Calculated properties

Within GGA-PBEsol, Zr₃NbN₃ in Cmcm is found to have a density of states N(E) averaged over approximately EF ± 0.4 eV of 0.458 states/eV per atom.

Within GGA-PBEsol, the (11-20) surface of Ti2CuAl4 in R3m (4.2 Å film) (remark: doubtful: the cells may differ in a second way, such as a distortion that only some of them made, so their differences needn't come from the stated change) is found to have a work function of 4.07 eV.

Within GGA-PBEsol, Rb₂SrZn₂S₄ in C2/m is found to have an average electron effective mass of 0.27 mₑ.

The V_Au[0] defect in PdAu₂Zn₂ in R3̄m (supercell size: 35 atoms) was studied in r²SCAN, where its density of states N(E) averaged over approximately EF ± 0.4 eV equals 0.243 states/eV per atom.

Pt₃Ni₄ in Immm was studied in OFR2, where its density of states N(E) averaged over approximately EF ± 0.2 eV equals 1.257 states/eV per atom, its near-EF spin polarization equals -63.45 % and its largest single-site spin moment (m_max) equals 0.776 μB.

Ba₂Ga₄PSe₇ in P2 (dopants far apart) was studied in r2SCAN+D3(BJ)-ATM, where its total spin magnetic moment of the cell equals 2 μB and its largest single-site spin moment (m_max) equals 0.454 μB.

Within r²SCAN, Au substituting for Mg (4-fold site) in Mg9Si5 in P63/m (1 in 18) is found to have a substitutional energy of -0.08 eV.

A (001)-oriented slab of InI₂ (≈11 Å thick, I → Cl substitution at the outermost I sites) was studied in GGA-PBEsol, where its ionisation energy equals 6.20 eV.

Mg substituting for Sn in MnCo2Sn in Fm-3m (1 in 8) was studied in r²SCAN, where its substitutional energy equals 1.17 eV.

Within r²SCAN, the NbIr₄Al₅ (101) surface in P4/mmm (slab thickness = 8.7 Å) is found to have a specific surface energy of 2.75 J m⁻².

Au substituting for Zn (site 2 of 2) in Ti12AgZn3 in P4/mmm (1 in 6) was studied in MS0 (remark: doubtful: it includes the strain energy of another functional's geometry), where its substitutional energy equals -0.92 eV.

Cs₂Mg₂Zn₆As₅P in Fmm2 was studied in GGA-PBEsol, where its E_form equals -0.38 eV/atom.

YIr3Al2 in P6/mmm was studied in r²SCAN, where its cell length a equals 5.525 angstrom, its unit-cell edge length c equals 3.825 angstrom, its density equals 11.82 g/cm³, its average nearest-neighbour interatomic distance equals 2.607 angstrom and its mean Al–neighbor distance (6 nearest neighbors) equals 2.490 angstrom.

Within BLYP, La5TlSe3S in Cm (remark: doubtful: it includes the strain energy of another functional's geometry) is found to have an excess enthalpy over a mechanical mixture of I4/m La₅TlSe₄ and I4/m La₅TlS₄ of 3.168 meV atom⁻¹.

Rb₂ZnAsH in P2₁/m was studied in BEEF-vdW, where its calculated band-gap energy equals 1.57 eV.

The Se_Hg[0] defect (site 5 of 6) in Hg₆ZnSe₃Te₄ in Cm (pure-element reservoirs, 42-atom supercell) was studied in HSE (remark: doubtful: it includes the strain energy of another functional's geometry), where its formation energy E_f equals 1.70 eV.

Within r2SCAN+D3(BJ), Cs5Nb2S4Br9 in Immm is found to have a calculated largest Eg near the Fermi energy of 2.064 eV and a calculated energy of the lowest unoccupied state relative to the highest occupied state of 2.064 eV.

Within GGA-PBEsol, Mn₂IrRh₂PtAl₂ in P4̄m2 is found to have a net spin moment of 1.11 μB per atom.

Within HISS, LiNi₂IO₆ in R3 is found to have a calculated largest Eg near the Fermi energy of 3.102 eV, a calculated energy of the lowest unoccupied state relative to the highest occupied state of 3.102 eV and a largest single-site spin moment (m_max) of 1.740 μB.

the CsH₂N (110) surface in P2₁/m (slab thickness = 9.6 Å) was studied in HSE, where its calculated direct band gap equals 2.775 eV.

Within r²SCAN, Zn substituting for Pd (site 3 of 3) in vysotskite (PdS) in P42/m (1 in 16) is found to have a substitutional energy of -0.17 eV.

Within r²SCAN, the FeCo₅Zn₂ (100) surface in I4/mmm (slab thickness = 7.9 Å) is found to have a density of states N(E) averaged over approximately EF ± 0.2 eV of 0.743 states/eV per atom, a near-EF spin polarization of -53.24 % and a largest single-site spin moment (m_max) of 3.043 μB.

the Pd₅Cu₄ (101) surface in I4/mmm (slab thickness = 6.7 Å) was studied in r2SCAN+SOC, where its density of states N(E) averaged over approximately EF ± 0.2 eV equals 0.831 states/eV per atom.

The (100) surface of Zr2PtGa2 in P4/mbm (13.0 Å film) was studied in HISS, where its work function equals 3.54 eV.

The (11-20) surface of SrCuBi in P63/mmc (4.6 Å film) was studied in GAM, where its ionisation energy equals 3.63 eV.

Within DFT-LDA, the Al_Si defect (site 2 of 2) in Mg₃Y₂Si₃N₈ in Pm (1-in-6 replacement) is found to have a calculated largest Eg near the Fermi energy of 1.441 eV and a calculated energy of the lowest unoccupied state relative to the highest occupied state of 0.000 eV.

the Ba₃Ni₂O₆ (101) surface in I4/mmm (slab thickness = 3.8 Å) was studied in BEEF-vdW, where its net spin moment equals 0.20 μB per atom.

the RbKS (100) surface in Pnma (slab thickness = 12.2 Å) was studied in DFT-LDA, where its E_vac − E_CBM equals 0.53 eV.

Within vdW-DF, the P_N defect in AgH₄WNS₄ in I4̄ (1-in-4 replacement) is found to have a calculated largest Eg near the Fermi energy of 1.712 eV and a calculated energy of the lowest unoccupied state relative to the highest occupied state of 1.712 eV.

the Ca₂SnS₄ (100) surface in Pbam (slab thickness = 7.0 Å) was studied in r²SCAN, where its ionisation energy equals 5.52 eV.

Within AM05, the CoPt₂Pd₂ (110) surface in I4/mmm (slab thickness = 3.8 Å) is found to have a net spin moment of 0.66 μB per atom.

Within HSE, the Sn_Cu defect in stannite-type Cu₂ZnGeS₄ (1-in-10 replacement) (remark: doubtful: it includes the strain energy of another functional's geometry) is found to have a substitutional energy of 3.26 eV.